Formula, Space group, System, Functional, Remark, Result
TaCrFe4, #164, lattice fixed to that of TaMoFe4, DFT (r2SCAN), -, DOS near E_F (about ±0.4 eV) 0.901 states/eV per atom; degree of spin polarisation around E_F 24.29 %; maximum local spin moment 2.535 μ_B
Cu5Ni7, P3m1, -, DFT (PBEsol), -, DOS near E_F (about ±0.4 eV) 1.133 states/eV per atom; degree of spin polarisation around E_F -42.46 %; maximum local spin moment 0.648 μ_B
MnNiSn, #63, -, vdW-DF, -, DOS near E_F (about ±0.4 eV) 0.685 states/eV per atom; degree of spin polarisation around E_F -37.60 %; maximum local spin moment 3.476 μ_B
YGa3, #221, -, DFT (r2SCAN), -, DOS near E_F (about ±0.4 eV) 0.383 states/eV per atom; maximum zone-centre phonon frequency ω_max of the modelled cell 219.4 cm⁻¹
Y3Li4Ge4, #71, lattice fixed to that of Y3Cu4Ge4, DFT (r2SCAN), -, "DOS near E_F (about ±0.4 eV) 0.213 states/eV per atom; G_VRH 62.86 GPa; Young's modulus E in the Hill approximation 151.4 GPa; Poisson's ratio (Voigt–Reuss–Hill average) 0.204; speed of sound (longitudinal, polycrystalline) 5.787 km/s; polycrystalline transverse sound velocity 3.529 km/s"
Cr5B3, #140, +0.75% equibiaxial strain in (001), hybrid DFT (HSE06), -, DOS near E_F (about ±0.4 eV) 0.520 states/eV per atom; energy relative to the unstrained structure 2.067 meV atom⁻¹; mean in-plane stress σ_∥ (positive = tensile) 4.923 GPa
Mn3GeSn2, P6/mmm, no spin, DFT (PBEsol), -, DOS near E_F (about ±0.4 eV) 1.640 states/eV per atom; energy relative to the FM-initialized state 260.4 meV per Mn atom
ZrNb2Mn3, #139, -, BEEF-vdW, -, DOS near E_F (about ±0.4 eV) 0.780 states/eV per atom; degree of spin polarisation around E_F -7.47 %; maximum local spin moment 0.122 μ_B
Mo4Ru6CoNi, #8, -1.5% [001] uniaxial strain, hybrid DFT (HSE06), -, DOS near E_F (about ±0.4 eV) 0.723 states/eV per atom
V2WN3, #143, "+2% (0001) biaxial strain, out-of-plane dimension fixed", DFT (r2SCAN), -, DOS near E_F (about ±0.4 eV) 0.649 states/eV per atom; energy relative to the unstrained structure 17.17 meV atom⁻¹; mean in-plane stress σ_∥ (positive = tensile) 13.76 GPa
ordered In2Se0.5S0.5, #166, -, hybrid DFT (HSE06), -, DOS near E_F (about ±0.4 eV) 0.298 states/eV per atom
Ru5Ni2Ge4, #156, lattice fixed to that of Co5Ni2Ge4, DFT (r2SCAN), -, DOS near E_F (about ±0.4 eV) 0.606 states/eV per atom
NpAlGa, #191, -, HISS, -, DOS near E_F (about ±0.4 eV) 0.499 states/eV per atom; degree of spin polarisation around E_F 18.67 %; maximum local spin moment 3.780 μ_B
ordered SnVS0.5Se3.5, #156, -, SOGGA, -, DOS near E_F (about ±0.4 eV) 0.581 states/eV per atom; degree of spin polarisation around E_F -1.86 %; maximum local spin moment 0.817 μ_B
ordered Hf0.5Zr0.5CuGa, #187, "P-6m2 site ordering, fraction of unlike pairs = 50%", DFT (PBEsol), -, DOS near E_F (about ±0.4 eV) 0.647 states/eV per atom
CoIrAl, #216, all spins aligned parallel, DFT (PBEsol), -, DOS near E_F (about ±0.4 eV) 0.765 states/eV per atom; degree of spin polarisation around E_F -58.14 %; maximum local spin moment 1.764 μ_B
ordered Zr0.5Ti0.5N, #5, -, DFT (LDA), -, DOS near E_F (about ±0.4 eV) 0.406 states/eV per atom
NbPt4Se8Te2, #156, 1 GPa, MS0, -, DOS near E_F (about ±0.4 eV) 0.311 states/eV per atom
Mg2Pt4AlGa3, Pmm2, -, DFT (r2SCAN), -, DOS near E_F (about ±0.4 eV) 0.328 states/eV per atom; energy per atom referenced to the Fmm2 atomic arrangement 0.747 meV atom⁻¹
TiNiSi-type TiPtGe, -, +1.5% [001]/[100] shear strain, DFT (PBEsol), "doubtful: the average over energy may be far from the value at the Fermi level itself, and can even change the other way", DOS near E_F (about ±0.4 eV) 0.464 states/eV per atom
Zr3Co4Ge2Si2, #71, -, DFT (PBEsol), -, "DOS near E_F (about ±0.4 eV) 0.691 states/eV per atom; G_VRH 107.4 GPa; Young's modulus E in the Hill approximation 270.4 GPa; Poisson's ratio (Voigt–Reuss–Hill average) 0.259; speed of sound (longitudinal, polycrystalline) 6.582 km/s; polycrystalline transverse sound velocity 3.753 km/s"
BaSrZrTaO6, #129, +1.5% [001]/[110] shear strain, hybrid DFT (HSE06), -, DOS near E_F (about ±0.4 eV) 0.173 states/eV per atom; energy relative to the unstrained structure 0.718 meV atom⁻¹; shear component of the stress tensor 1.079 GPa
Fe5S6, P-31c, -, DFT (PBEsol), -, DOS near E_F (about ±0.4 eV) 1.009 states/eV per atom
ordered Ta0.75Nb0.25FeCoGa, #215, 4 GPa, BEEF-vdW, -, DOS near E_F (about ±0.4 eV) 0.555 states/eV per atom; degree of spin polarisation around E_F 64.52 %; maximum local spin moment 0.586 μ_B
WAlO4, #71, -, N12, -, DOS near E_F (about ±0.4 eV) 0.264 states/eV per atom
ordered Hf0.5Ti0.5Nb0.5Ta0.5C2, #2, -2.4% equibiaxial strain in (100), DFT (r2SCAN), -, DOS near E_F (about ±0.4 eV) 0.268 states/eV per atom; energy relative to the unstrained structure 26.29 meV atom⁻¹; mean in-plane stress σ_∥ (positive = tensile) -16.22 GPa
V3GaO8, Cm, spins alternating (010) planes, GAM, -, DOS near E_F (about ±0.4 eV) 0.281 states/eV per atom; maximum local spin moment 1.011 μ_B
Ni9ZnSb2, #139, "I4/mmm site ordering, fraction of unlike pairs = 67%", DFT (PBEsol), -, DOS near E_F (about ±0.4 eV) 0.883 states/eV per atom; G_VRH 86.33 GPa; Young's modulus E in the Hill approximation 226.0 GPa; maximum zone-centre phonon frequency ω_max of the modelled cell 290.4 cm⁻¹; energy per atom referenced to the P4/mmm atomic arrangement 2.345 meV atom⁻¹; Poisson's ratio (Voigt–Reuss–Hill average) 0.309
Ag13In3, Amm2, -, r2SCAN+SOC, -, DOS near E_F (about ±0.4 eV) 0.285 states/eV per atom
WTa2Al8, #12, -, DFT (r2SCAN), -, DOS near E_F (about ±0.4 eV) 0.358 states/eV per atom
Mg5CoS6, #12, -, TASK, "doubtful: the run may have ended in a false, metastable or unconverged electronic or spin state", DOS near E_F (about ±0.4 eV) 0.268 states/eV per atom; degree of spin polarisation around E_F -99.68 %
Mn5Sn6, #71, -, DFT (r2SCAN), not the ground state; doubtful: it relaxed to a cell whose proportions differ from the given one's by over 8%, DOS near E_F (about ±0.4 eV) 0.614 states/eV per atom; degree of spin polarisation around E_F -32.20 %; maximum local spin moment 4.193 μ_B